Compound  Space group  System  Functional  Remark  Result
NbPdS2  No. 187  -  LDA+SOC  -  mean density of states in a window of roughly ±0.2 eV centred on EF 0.459 states/eV per atom; avg. Fermi velocity vF 3.760 10⁵ m/s
ordered Zr0.25Ti0.75N  No. 47  -  DFT (LDA)  -  mean density of states in a window of roughly ±0.2 eV centred on EF 0.392 states/eV per atom
Pt2ZnCu5  No. 139  -  vdW-DF-cx  -  mean density of states in a window of roughly ±0.2 eV centred on EF 0.228 states/eV per atom
PdGe  P4/nmm  -  DFT (LDA)  -  mean density of states in a window of roughly ±0.2 eV centred on EF 0.210 states/eV per atom; avg. Fermi velocity vF 8.380 10⁵ m/s
Ta4CN  I-4m2  -  DFT-PBEsol  -  mean density of states in a window of roughly ±0.2 eV centred on EF 0.750 states/eV per atom; isotropic shear modulus μ (Hill approximation) 79.64 GPa; polycrystalline Young's modulus (Hill) 214.9 GPa; c11 429.8 GPa; c12 197.8 GPa; c13 196.5 GPa
CuAl2-type Ta2Ni  No. 140  -1.5% equibiaxial strain in (001)  BEEF-vdW  -  mean density of states in a window of roughly ±0.2 eV centred on EF 1.054 states/eV per atom; strain energy per atom 9.777 meV per atom; mean in-plane normal stress in the tension-positive convention -6.440 GPa
Ni2PdZn3  No. 123  lattice parameters set to Rh2PdZn3 values  optPBE-vdW  -  mean density of states in a window of roughly ±0.2 eV centred on EF 0.554 states/eV per atom
ordered Ta0.5Nb0.5W  No. 225  -  optB88-vdW  -  mean density of states in a window of roughly ±0.2 eV centred on EF 0.700 states/eV per atom; avg. Fermi velocity vF 6.929 10⁵ m/s; isotropic shear modulus μ (Hill approximation) 80.23 GPa; polycrystalline Young's modulus (Hill) 217.0 GPa; c11 378.7 GPa; c12 177.7 GPa
Zn2In3  P-3m1  -  N12  -  mean density of states in a window of roughly ±0.2 eV centred on EF 0.417 states/eV per atom
Rh2Cu3Al3  No. 189  -  DFT-PBEsol  -  mean density of states in a window of roughly ±0.2 eV centred on EF 0.294 states/eV per atom; isotropic shear modulus μ (Hill approximation) 56.82 GPa; polycrystalline Young's modulus (Hill) 152.2 GPa; c11 225.9 GPa; c12 148.8 GPa; c13 99.70 GPa
Sc2HfPd  P4/mmm  on the lattice of Sc2HfCu  DFT-PBEsol  -  mean density of states in a window of roughly ±0.2 eV centred on EF 1.179 states/eV per atom; avg. Fermi velocity vF 2.758 10⁵ m/s; free-carrier plasma energy averaged over all directions 4.395 eV; intraband plasma frequency ωp (E ∥ ab) 4.689 eV; c-axis Drude plasma frequency 3.739 eV; direction-averaged ρλ 9.404 10⁻¹⁶ Ω m²
Pd7Cd  No. 225  under uniaxial strain of +2.4% in the [110] direction, other dimensions fixed  r²SCAN+D3(BJ)  -  mean density of states in a window of roughly ±0.2 eV centred on EF 1.353 states/eV per atom; strain energy per atom 6.623 meV per atom; applied uniaxial stress (σ > 0 for tension) 5.536 GPa
TaIr7  No. 225  -  DFT-PBEsol  -  mean density of states in a window of roughly ±0.2 eV centred on EF 0.782 states/eV per atom; isotropic shear modulus μ (Hill approximation) 224.6 GPa; polycrystalline Young's modulus (Hill) 560.0 GPa; c11 602.8 GPa; c12 250.9 GPa; c44 264.5 GPa
Ir2PdZn3  Cmmm  -  r²SCAN+rVV10  -  mean density of states in a window of roughly ±0.2 eV centred on EF 0.388 states/eV per atom
Ta2NbRu  P4/mmm  -0.75% biaxial strain in the (100) plane  DFT-PBEsol  -  mean density of states in a window of roughly ±0.2 eV centred on EF 0.506 states/eV per atom; avg. Fermi velocity vF 5.558 10⁵ m/s; strain energy per atom 2.004 meV per atom; mean in-plane normal stress in the tension-positive convention -2.664 GPa
ordered Hf0.5Zr0.25Ti0.25N  No. 156  -  vdW-DF3-opt2  -  mean density of states in a window of roughly ±0.2 eV centred on EF 0.290 states/eV per atom
Ni2B  No. 140  -  DFT (LDA)  -  mean density of states in a window of roughly ±0.2 eV centred on EF 0.586 states/eV per atom
YMn2GeSi  No. 107  -  DFT-r2SCAN  -  mean density of states in a window of roughly ±0.2 eV centred on EF 0.513 states/eV per atom; spin polarization P close to the Fermi level -36.75 %; maximum atom-resolved spin moment 2.392 Bohr magnetons
Ca2NiPtN  No. 123  -  DFT-r2SCAN  -  mean density of states in a window of roughly ±0.2 eV centred on EF 0.378 states/eV per atom; isotropic shear modulus μ (Hill approximation) 50.58 GPa; polycrystalline Young's modulus (Hill) 128.8 GPa; c11 153.8 GPa; c12 40.45 GPa; c13 48.85 GPa
Fe5Co  Cmmm  -  rev-vdW-DF2  -  mean density of states in a window of roughly ±0.2 eV centred on EF 0.704 states/eV per atom; spin polarization P close to the Fermi level 19.26 %; maximum atom-resolved spin moment 2.501 Bohr magnetons
In4Sb2S3  No. 164  -  r²SCAN+D3(BJ)  -  mean density of states in a window of roughly ±0.2 eV centred on EF 0.333 states/eV per atom
ZrW2S2Se4  No. 5  -  DFT-PBEsol  -  mean density of states in a window of roughly ±0.2 eV centred on EF 0.671 states/eV per atom
ZrSn6  No. 225  -  DFT-PBEsol  doubtful: the k-mesh, or the interpolation on it, may be too coarse  mean density of states in a window of roughly ±0.2 eV centred on EF 0.693 states/eV per atom
Ag2Se  No. 164  -  PBEsol+SOC  -  mean density of states in a window of roughly ±0.2 eV centred on EF 0.282 states/eV per atom; avg. Fermi velocity vF 4.176 10⁵ m/s
KNi2Se2  No. 139  at 4 GPa  HISS  doubtful: it relaxed to a cell whose proportions differ from the given one's by over 8%  mean density of states in a window of roughly ±0.2 eV centred on EF 0.554 states/eV per atom
NbIr3  No. 194  -  OFR2  -  mean density of states in a window of roughly ±0.2 eV centred on EF 0.358 states/eV per atom
Cu3BS4  I-42m  -  DFT-r2SCAN  -  mean density of states in a window of roughly ±0.2 eV centred on EF 0.607 states/eV per atom
CdZn2As2  No. 166  -  rev-vdW-DF2  -  mean density of states in a window of roughly ±0.2 eV centred on EF 0.373 states/eV per atom
AgCuAl6  No. 65  -  DFT-HSE06  doubtful: the k-mesh, or the interpolation on it, may be too coarse  mean density of states in a window of roughly ±0.2 eV centred on EF 0.299 states/eV per atom
ordered Zr0.5Ti0.5NiGe2  No. 99  at 10 GPa  DFT (LDA)  -  mean density of states in a window of roughly ±0.2 eV centred on EF 0.637 states/eV per atom
CoNiW2P4  P-3m1  -  DFT-PBEsol  -  mean density of states in a window of roughly ±0.2 eV centred on EF 0.316 states/eV per atom
W2CrSi2C5  P3m1  -  PBEsol+SOC  -  mean density of states in a window of roughly ±0.2 eV centred on EF 0.424 states/eV per atom; maximum atom-resolved spin moment 1.391 Bohr magnetons; maximum magnitude of the site-projected orbital moment 0.043 Bohr magnetons